Calculations on W substituting for Bi in Mg2YBiO6 (R3) (1 in 4) with HLE17 yield a total spin magnetic moment of the cell of 0.920 Bohr magnetons and a largest local magnetic moment (spin contribution) of 0.056 Bohr magnetons.

Calculations on a neutral Cr vacancy (VCr) in monoclinic CrHfCN (Cm) (simulation box of 32 atoms) with r2SCAN (remark: doubtful: the moment doesn't fit the electron count, so bands are partly filled on this k-mesh) yield a total spin magnetic moment of the cell of 2.509 Bohr magnetons and a largest local magnetic moment (spin contribution) of 2.378 Bohr magnetons.

Calculations on a neutral Nb vacancy (VNb) in monoclinic NbOCl2Br (C2) (simulation box of 30 atoms) with r2SCAN+D3(BJ) yield a total spin magnetic moment of the cell of 1 Bohr magnetons and a largest local magnetic moment (spin contribution) of 0.446 Bohr magnetons.

Calculations on In substituting for Al in Y2Co3AlGe4 (P-4m2) (1 in 4) with PBEsol (remark: doubtful) yield a total spin magnetic moment of the cell of 1.144 Bohr magnetons.

Calculations on Ni substituting for Cu in CuHg2GaTe4 (I-42m) (1 in 4) with r2SCAN+rVV10 yield a total spin magnetic moment of the cell of 1.073 Bohr magnetons and a largest local magnetic moment (spin contribution) of 0.810 Bohr magnetons.

With PBEsol, we obtain for Rh substituting for Ag in chalcopyrite AgInS2 (I-42d) (1 in 8) (remark: doubtful: the moment doesn't fit the electron count, so bands are partly filled on this k-mesh) a total spin magnetic moment of the cell of 1.111 Bohr magnetons and a largest local magnetic moment (spin contribution) of 0.548 Bohr magnetons.

With r2SCAN+rVV10, we obtain for a S substitutional on Cl (SCl) (site 1 of 2) in tetragonal Rb4Cl3Br (I4/mmm) (on 1 of 15 sublattice sites) a total spin magnetic moment of the cell of 1 Bohr magnetons and a largest local magnetic moment (spin contribution) of 0.856 Bohr magnetons.

Calculations on a Ba substitutional on K (BaK) (6-fold site) in monoclinic K2NaBP2 (C2/m) (on 1 of 12 sublattice sites) with r2SCAN+D3(BJ) yield a total spin magnetic moment of the cell of 1 Bohr magnetons and a largest local magnetic moment (spin contribution) of 0.102 Bohr magnetons.

Calculations on a Zr substitutional on Sc (ZrSc) in orthorhombic Sc2InF7 (Cmmm) (on 1 of 8 sublattice sites) with r2SCAN+rVV10 yield a total spin magnetic moment of the cell of 0.999 Bohr magnetons and a largest local magnetic moment (spin contribution) of 0.395 Bohr magnetons.

Calculations on a neutral Al vacancy (VAl) (site 4 of 5) in monoclinic InAl5As5Sb (Cm) (simulation box of 36 atoms) with r2SCAN (remark: doubtful) yield a total spin magnetic moment of the cell of 0.499 Bohr magnetons and a largest local magnetic moment (spin contribution) of 0.120 Bohr magnetons.

Calculations on a neutral Cd vacancy (VCd) (site 4 of 7) in monoclinic Cd7SSe2Te4 (Cm) (simulation box of 28 atoms) with r2SCAN+D3(BJ)-ATM (remark: doubtful: the moment doesn't fit the electron count, so bands are partly filled on this k-mesh) yield a total spin magnetic moment of the cell of 1.333 Bohr magnetons and a largest local magnetic moment (spin contribution) of 0.333 Bohr magnetons.

With r2SCAN, we obtain for W substituting for V in GdVO4 (I41/amd) (25% W) (remark: doubtful) a total spin magnetic moment of the cell of 28.78 Bohr magnetons and a largest local magnetic moment (spin contribution) of 6.762 Bohr magnetons.

With LDA, we obtain for O substituting for F (site 1 of 3) in CaCuF5 (C2/c) (10% O) (remark: not the ground state; doubtful) a total spin magnetic moment of the cell of 0.000 Bohr magnetons and a largest local magnetic moment (spin contribution) of 0.000 Bohr magnetons.

With PBEsol, we obtain for a Te substitutional on Pb (TePb) in tetragonal PbTiO3 (P4mm) (on 1 of 8 sublattice sites) (remark: doubtful: the moment doesn't fit the electron count, so bands are partly filled on this k-mesh) a total spin magnetic moment of the cell of 1.456 Bohr magnetons and a largest local magnetic moment (spin contribution) of 0.126 Bohr magnetons.

Calculations on a La substitutional on Sr (LaSr) in trigonal NaSrRhF6 (P312) (25% La substitution) with WC yield a total spin magnetic moment of the cell of 1 Bohr magnetons and a largest local magnetic moment (spin contribution) of 0.381 Bohr magnetons.

With r2SCAN+rVV10, we obtain for a neutral Mo vacancy in CaMoO4 (I41/amd) (48-atom cell) a total spin magnetic moment of the cell of 6 Bohr magnetons and a largest local magnetic moment (spin contribution) of 1.412 Bohr magnetons.

With HISS, we obtain for a neutral vanadium antisite on the Te site in rhombohedral V2Te3 (R-3c) (simulation box of 30 atoms) a total spin magnetic moment of the cell of 1.847 Bohr magnetons and a largest local magnetic moment (spin contribution) of 2.521 Bohr magnetons.

Calculations on an In substitutional on Sn (InSn) in monoclinic Tl2Sn2S3 (C2/c) (on 1 of 8 sublattice sites) with MGGAC yield a total spin magnetic moment of the cell of 1.022 Bohr magnetons and a largest local magnetic moment (spin contribution) of 0.348 Bohr magnetons.

With PBEsol, we obtain for a neutral Al antisite on the Pt site (AlPt) in rhombohedral Co2PtNiAl4 (R-3m) (simulation box of 32 atoms) (remark: doubtful) a total spin magnetic moment of the cell of 1.434 Bohr magnetons.

Calculations on an Al substitutional on Sn (AlSn) in hexagonal RbSnBi (P63mc) (on 1 of 8 sublattice sites) with mBEEF (remark: doubtful: the moment doesn't fit the electron count, so bands are partly filled on this k-mesh) yield a total spin magnetic moment of the cell of 0.779 Bohr magnetons and a largest local magnetic moment (spin contribution) of 0.082 Bohr magnetons.

Calculations on a neutral Li interstitial in Rb2MgMnF6 (Fm-3m) (40-atom cell) with r2SCAN+rVV10 (remark: doubtful: the moment doesn't fit the electron count, so bands are partly filled on this k-mesh) yield a total spin magnetic moment of the cell of 19.52 Bohr magnetons and a largest local magnetic moment (spin contribution) of 4.286 Bohr magnetons.

Calculations on Ta substituting for La in fergusonite LaNbO4 (C2/c) (1 in 4) with TASK yield a total spin magnetic moment of the cell of 2 Bohr magnetons and a largest local magnetic moment (spin contribution) of 0.776 Bohr magnetons.

With r2SCAN+rVV10, we obtain for a Sn substitutional on Bi (SnBi) in rhombohedral LaBiAl2O6 (R3) (on 1 of 4 sublattice sites) a total spin magnetic moment of the cell of 1 Bohr magnetons and a largest local magnetic moment (spin contribution) of 0.235 Bohr magnetons.

With PBEsol, we obtain for a neutral O vacancy (VO) in monoclinic Cs2UO2Cl4 (C2/m) (simulation box of 36 atoms) a total spin magnetic moment of the cell of 2 Bohr magnetons and a largest local magnetic moment (spin contribution) of 1.076 Bohr magnetons.

Calculations on a neutral Rb vacancy (VRb) in tetragonal Rb2MgCdF6 (P4/mmm) (simulation box of 40 atoms) with PBEsol (remark: doubtful) yield a total spin magnetic moment of the cell of 0.239 Bohr magnetons and a largest local magnetic moment (spin contribution) of 0.030 Bohr magnetons.

Calculations on K substituting for Rb in cubic perovskite RbUO3 (1 in 8) with LDA+U yield a total spin magnetic moment of the cell of 8 Bohr magnetons and a largest local magnetic moment (spin contribution) of 0.854 Bohr magnetons.

Calculations on a neutral Se vacancy (VSe) (next to 2 Mg and 2 Mn) in monoclinic Mg2MnSe3 (Cm) (simulation box of 30 atoms) with BLYP (remark: not the ground state) yield a total spin magnetic moment of the cell of 25 Bohr magnetons and a largest local magnetic moment (spin contribution) of 4.679 Bohr magnetons.

With HLE17, we obtain for a Zr substitutional on In (Zr(In)) (site 2 of 2) in InVO4-I (on 1 of 4 sublattice sites) a total spin magnetic moment of the cell of 1 Bohr magnetons and a largest local magnetic moment (spin contribution) of 0.562 Bohr magnetons.

Calculations on a Fe substitutional on Cu (FeCu) in tetragonal TiWNiCu (P4mm) (on 1 of 8 sublattice sites) with r2SCAN+rVV10 (remark: doubtful) yield a total spin magnetic moment of the cell of 7.142 Bohr magnetons.

With r2SCAN, we obtain for an Al substitutional on P (AlP) (site 1 of 5) in monoclinic BeP2 (C2/c) (on 1 of 16 sublattice sites) a total spin magnetic moment of the cell of 0.074 Bohr magnetons and a largest local magnetic moment (spin contribution) of 0.011 Bohr magnetons.

With PBEsol, we obtain for a neutral Sb-on-Ni antisite in TmNiSb (F-43m) (24-atom cell) (remark: doubtful) a total spin magnetic moment of the cell of 11.79 Bohr magnetons.

Calculations on V substituting for Bi (3-fold site) in laitakarite (Bi4Se3) (R-3m) (1 in 16) with mBEEF (remark: doubtful: the moment doesn't fit the electron count, so bands are partly filled on this k-mesh) yield a total spin magnetic moment of the cell of 3.768 Bohr magnetons and a largest local magnetic moment (spin contribution) of 2.851 Bohr magnetons.